Simulation summary

At the r2SCAN level, orthorhombic AuBaGe2 [Cmcm] shows a mean imaginary part of the interband dielectric function from 800 to 2500 nm of 28.
At the r2SCAN level, YPt2In5 [Immm] shows an elastic modulus c44 of 33.1 GPa, an elastic modulus c55 of 22.9 GPa and an elastic modulus c66 of 32.8 GPa.
At the r2SCAN level, K2O2 [Cmce] shows a c-axis hole effective mass of 6.4 m0, an effective hole mass parallel to b of 8.1 m0 and a hole effective mass along [100] of 12 m0.
According to r2SCAN, orthorhombic NiV5 [Cmmm] has a maximum spin moment within an atomic sphere of 0.61 μB.
At the r2SCAN level, AcMgZn2In [I-4m2] shows an electric field gradient V_zz at Ac of 15.2 ×10²¹ V/m², an Ac quadrupolar asymmetry parameter η_Q of 0.00, an electric field gradient V_zz at Mg of -0.97 ×10²¹ V/m², a Mg quadrupolar asymmetry parameter η_Q of 0.00, a size of the Mg NMR quadrupolar coupling C_Q of 4.69 MHz and a highest pure quadrupole resonance frequency of magnesium of 1.41 MHz.
According to r2SCAN, orthorhombic InMg3Zn2 [Cmmm] has a density of states at the Fermi level of 0.34 per eV per atom.
At the r2SCAN+rVV10 level, tetragonal ordered Ba0.25Ca0.75Se [P4/mmm] shows an incompressibility of 48 GPa.
At the r2SCAN level, trigonal CaO8P2Pd [P-3] shows an elastic modulus c15 of -4.5 GPa.
At the r2SCAN+rVV10 shifted to the HSE06 gap level, trigonal Ag6Cs4S5 [P31m] shows a direct absorption onset at α = 1 μm⁻¹ of 3.43 eV, a theoretical optical absorption onset relative to E_g of 0.28 eV, a direct absorption onset at α = 10 μm⁻¹ of 3.76 eV, an absorption coefficient at 589 nm from direct transitions of 0.00 per μm and an ideal solar cell efficiency for a 0.5 μm thick absorber with direct absorption only of 1.4 %.
At the r2SCAN level, LiAsO3 [C2/c] shows an elastic modulus c46 of 6.9 GPa.
According to r2SCAN, orthorhombic Mo3Pd2Rh3 [Immm] has an average volume of molybdenum atoms by Bader partitioning of 13.3 Å^3, an average volume of rhodium atoms by Bader partitioning of 15.3 Å^3 and an average volume of palladium atoms by Bader partitioning of 15.3 Å^3.
According to r2SCAN+rVV10, monoclinic C8H12Ag2FeN4O2S2 [P21/c] has an E above hull of 355 meV/atom, an E_coh of 4.32 eV atom⁻¹ and a mass density of 2.47 g/cc.